We ran PBEsol on BaRh2Sn [Pmmn] and found that its E_f is -0.4 eV/atom. We ran SevenNet-l3i5 (machine-learned potential) on Rb2LiCrI6 [P-3m1] and found that its E_f is -1.1 eV/atom. When Sc2CuGa2 [Amm2] is calculated with r2SCAN, the E_f is -0.6 eV/atom. We ran PBEsol on Ti10Mn8FeRu [I4/mmm] and found that its E_f is -0.3 eV/atom. When Cd4HgZnSe6 [P3m1] is calculated with PBEsol, the E_f is -0.5 eV/atom. We ran PBEsol on TiNi3Si2 [P-6m2] and found that its E_f is -0.4 eV/atom. When Mg2Y3Sn [P-3m1] is calculated with r2SCAN, the E_f is -0.4 eV/atom. We ran r2SCAN on Sn3Ge4S3Se4 [R3m] (remark: doubtful: it includes the strain energy of another functional's geometry) and found that its E_f is -0.2 eV/atom. We ran LDA on AgLiZnGeTe4 [I-4] (remark: doubtful: it includes the strain energy of another functional's geometry) and found that its E_f is -0.2 eV/atom. We ran r2SCAN+rVV10 on Hf2VIn [P4/mmm] and found that its E_f is -0.1 eV/atom. When In4Bi [P-3m1] is calculated with BLYP (remark: doubtful: it includes the strain energy of another functional's geometry), the E_f is 0.2 eV/atom. We ran MACE-MPA-0 (machine-learned potential) on HfTe5 [Cmcm] (remark: doubtful: it includes the strain energy of another functional's geometry) and found that its E_f is -0.5 eV/atom. When Sc4Bi3Se [Cmmm] is calculated with PBEsol, the E_f is -0.9 eV/atom. We ran PBEsol on TaMoN2 [Pmm2] and found that its E_f is -1.0 eV/atom. We ran HSE06 on HfIrIn5 [P4/mmm] and found that its E_f is -0.2 eV/atom. We ran rVV10 on C4H9Sb7 [P21/m] and found that its E_f is 0.3 eV/atom. When Fe9Co2Pt [P4/mmm] is calculated with LDA, the E_f is 0.0 eV/atom. We ran MACE-MPA-0+D3(BJ) (machine-learned potential) on Ga7P5As2 [I-4m2] and found that its E_f is -0.4 eV/atom. We ran BEEF-vdW on AgCuIn2 [P-6m2] and found that its E_f is 0.1 eV/atom. When HfFe2 [Fd-3m] is calculated with HSE06 (remark: doubtful: it includes the strain energy of another functional's geometry), the E_f is -0.1 eV/atom. When Nb2Se [C2/m] is calculated with PBEsol, the E_f is -0.6 eV/atom. When HfAg [P4/nmm] is calculated with LDA (remark: doubtful: it includes the strain energy of another functional's geometry), the E_f is -0.2 eV/atom. We ran PBEsol on γ′-TaCo3 and found that its E_f is -0.3 eV/atom. When BeLi2F4 [I-42m] is calculated with PBEsol, the E_f is -3.0 eV/atom. As measured, BeLi2F4 (R-3) has a formation enthalpy of -544.18 kcal/mol (298 K).